Calculated properties

## ordered BaMg0.5Zn1.5 (Cmcm)
r2SCAN results
reflectance (450 nm): 52 %
reflectance (550 nm): 59 %
reflectance (633 nm): 56 %
reflectance (650 nm): 56 %

## NbPtSi (P-62m)
r2SCAN results
reflectance (450 nm): 46 %
reflectance (550 nm): 52 %
reflectance (633 nm): 50 %
reflectance (650 nm): 50 %

## Mo3S3Br (R-3)
r2SCAN results
reflectance (450 nm): 41 %
reflectance (550 nm): 39 %
reflectance (633 nm): 42 %
reflectance (650 nm): 42 %

## EuRu2Ge2 (I4/mmm)
r2SCAN results
reflectance (450 nm): 41 %
reflectance (550 nm): 44 %
reflectance (633 nm): 44 %
reflectance (650 nm): 44 %

## PtCuAu6 (P4/mmm)
r2SCAN results
reflectance (450 nm): 52 %
reflectance (550 nm): 59 %
reflectance (633 nm): 64 %
reflectance (650 nm): 66 %

## Sr4Pt4Si (P4_2/n)
r2SCAN results
reflectance (450 nm): 41 %
reflectance (550 nm): 49 %
reflectance (633 nm): 50 %
reflectance (650 nm): 51 %

## Pt6AgB3 (Cm)
r2SCAN results
reflectance (450 nm): 53 %
reflectance (550 nm): 54 %
reflectance (633 nm): 58 %
reflectance (650 nm): 59 %

## LaMg2SnN (P4/mmm)
r2SCAN results
reflectance (450 nm): 44 %
reflectance (550 nm): 46 %
reflectance (633 nm): 43 %
reflectance (650 nm): 43 %